r2SCAN meta-GGA gives neptunium-237 Mössbauer spectra of monoclinic NpCu2Li2Se4 (space group C2/m) a Np isomer shift δ (vs. NpAl2) of 3 mm/s.
r²SCAN+rVV10 gives neptunium-237 Mössbauer spectra of rhombohedral neptunyl(VI) fluoride (NpO2F2) (space group R-3m) a Np isomer shift δ (vs. NpAl2) of -39 mm/s.
r2SCAN meta-GGA predicts that neptunium-237 Mössbauer spectra of cubic NpLiCs2Cl6 (space group Fm-3m) has a Np isomer shift δ (vs. NpAl2) of 29 mm/s.
r2SCAN meta-GGA predicts that neptunium-237 Mössbauer spectra of trigonal NpU2K3O9 (space group P-3m1) has a Np isomer shift δ (vs. NpAl2) of -37 mm/s.
r²SCAN+rVV10 predicts that neptunium-237 Mössbauer spectra of rhombohedral NpBi3Cs3Se8 (space group R-3m) has a Np isomer shift δ (vs. NpAl2) of -2 mm/s.
r2SCAN meta-GGA gives neptunium-237 Mössbauer spectra of monoclinic NpY2LaO8 (space group P2/m) a Np isomer shift δ (vs. NpAl2) of -68 mm/s.
r2SCAN meta-GGA predicts that neptunium-237 Mössbauer spectra of monoclinic NpPb2RbBr8 (space group P2/m) has a Np isomer shift δ (vs. NpAl2) of 30 mm/s.
r²SCAN+rVV10 predicts that the 237Np Mössbauer spectrum of NiNpCl6 (space group P-31m) has a Np isomer shift δ (vs. NpAl2) of -4 mm/s.
r²SCAN+rVV10 gives neptunium-237 Mössbauer spectra of monoclinic NpRh2K2Se6 (space group C2/m) a Np isomer shift δ (vs. NpAl2) of -2 mm/s.
r²SCAN+rVV10 gives the 237Np Mössbauer spectrum of UNpBr6 (space group C2/m) a Np isomer shift δ (vs. NpAl2) of 29 mm/s.
r²SCAN+rVV10 gives neptunium-237 Mössbauer spectra of monoclinic NpNaKSe3 (space group P21/m) a Np isomer shift δ (vs. NpAl2) of 0.00 mm/s.
r2SCAN meta-GGA gives neptunium-237 Mössbauer spectra of orthorhombic Np2RbCl11 (space group Ibam) a Np isomer shift δ (vs. NpAl2) of -25 mm/s.